crystal & symmetry & functional & result \\
\hline
Ca$_{2}$FeIr$_{2}$ & Immm, No. 71 & r2SCAN & ω$_{p}$ 3.24 eV; √⟨v_F²⟩ 2.98 ×10⁵ m/s; product of electrical resistivity ρ and carrier mean free path λ 16.4 ×10⁻¹⁶ Ω m²; ħω_p,min 1.68 eV; highest plasma frequency ω$_{p}$ in any direction 4.30 eV; ρλ product along the best axis 9.20 ×10⁻¹⁶ Ω m² \\
TaNiP & P2$_{1}$/m, No. 11 & r2SCAN & ω$_{p}$ 2.41 eV; √⟨v_F²⟩ 2.37 ×10⁵ m/s; product of electrical resistivity ρ and carrier mean free path λ 21.9 ×10⁻¹⁶ Ω m²; ħω_p,min 2.17 eV; highest plasma frequency ω$_{p}$ in any direction 2.64 eV; ρλ product along the best axis 17.8 ×10⁻¹⁶ Ω m² \\
Ti$_{2}$PtCu & P2$_{1}$/m, No. 11 & r2SCAN & ω$_{p}$ 2.83 eV; √⟨v_F²⟩ 2.94 ×10⁵ m/s; product of electrical resistivity ρ and carrier mean free path λ 20.1 ×10⁻¹⁶ Ω m²; ħω_p,min 2.40 eV; highest plasma frequency ω$_{p}$ in any direction 3.45 eV; ρλ product along the best axis 14.7 ×10⁻¹⁶ Ω m² \\
YPd$_{4}$In$_{2}$Ga & R$\bar{3}$m, No. 166 & r2SCAN & ω$_{p}$ 5.56 eV; √⟨v_F²⟩ 7.34 ×10⁵ m/s; product of electrical resistivity ρ and carrier mean free path λ 12.1 ×10⁻¹⁶ Ω m²; ħω_p,min 4.92 eV; highest plasma frequency ω$_{p}$ in any direction 5.86 eV; ρλ product along the best axis 11.1 ×10⁻¹⁶ Ω m² \\
SrCaZnSi$_{3}$ & Fmmm, No. 69 & r2SCAN & ω$_{p}$ 3.35 eV; √⟨v_F²⟩ 4.98 ×10⁵ m/s; product of electrical resistivity ρ and carrier mean free path λ 23.6 ×10⁻¹⁶ Ω m²; ħω_p,min 2.19 eV; highest plasma frequency ω$_{p}$ in any direction 4.07 eV; ρλ product along the best axis 17.0 ×10⁻¹⁶ Ω m² \\
Ba$_{3}$PtIn & C2/m, No. 12 & r2SCAN & ω$_{p}$ 1.97 eV; √⟨v_F²⟩ 3.02 ×10⁵ m/s; product of electrical resistivity ρ and carrier mean free path λ 43.2 ×10⁻¹⁶ Ω m²; ħω_p,min 1.56 eV; highest plasma frequency ω$_{p}$ in any direction 2.40 eV; ρλ product along the best axis 33.0 ×10⁻¹⁶ Ω m² \\
Ti$_{3}$W & Cmcm, No. 63 & r2SCAN & ω$_{p}$ 3.54 eV; √⟨v_F²⟩ 2.38 ×10⁵ m/s; product of electrical resistivity ρ and carrier mean free path λ 10.8 ×10⁻¹⁶ Ω m²; ħω_p,min 3.45 eV; highest plasma frequency ω$_{p}$ in any direction 3.67 eV; ρλ product along the best axis 9.13 ×10⁻¹⁶ Ω m² \\
CaLa$_{2}$Zn$_{8}$ & Immm, No. 71 & r2SCAN & ω$_{p}$ 2.86 eV; √⟨v_F²⟩ 3.41 ×10⁵ m/s; product of electrical resistivity ρ and carrier mean free path λ 22.2 ×10⁻¹⁶ Ω m²; ħω_p,min 2.52 eV; highest plasma frequency ω$_{p}$ in any direction 3.14 eV; ρλ product along the best axis 18.6 ×10⁻¹⁶ Ω m² \\
MoNi$_{2}$Pd & Pmmm, No. 47 & r2SCAN & ω$_{p}$ 5.39 eV; √⟨v_F²⟩ 4.16 ×10⁵ m/s; product of electrical resistivity ρ and carrier mean free path λ 7.77 ×10⁻¹⁶ Ω m²; ħω_p,min 4.35 eV; highest plasma frequency ω$_{p}$ in any direction 5.99 eV; ρλ product along the best axis 6.63 ×10⁻¹⁶ Ω m² \\
FeSn2 & Fm-3m & r2SCAN & ω$_{p}$ 3.36 eV; √⟨v_F²⟩ 4.50 ×10⁵ m/s; product of electrical resistivity ρ and carrier mean free path λ 21.2 ×10⁻¹⁶ Ω m² \\
La$_{4}$Ru$_{2}$Pd & Fdd2, No. 43 & r2SCAN & ω$_{p}$ 1.46 eV; √⟨v_F²⟩ 1.93 ×10⁵ m/s; product of electrical resistivity ρ and carrier mean free path λ 47.9 ×10⁻¹⁶ Ω m²; ħω_p,min 1.45 eV; highest plasma frequency ω$_{p}$ in any direction 1.46 eV; ρλ product along the best axis 46.7 ×10⁻¹⁶ Ω m² \\
Ta$_{3}$NbGe$_{2}$C$_{2}$ & P3m1, No. 156 & r2SCAN & ω$_{p}$ 4.58 eV; √⟨v_F²⟩ 6.22 ×10⁵ m/s; product of electrical resistivity ρ and carrier mean free path λ 15.5 ×10⁻¹⁶ Ω m²; ħω_p,min 4.52 eV; highest plasma frequency ω$_{p}$ in any direction 4.69 eV; ρλ product along the best axis 14.7 ×10⁻¹⁶ Ω m² \\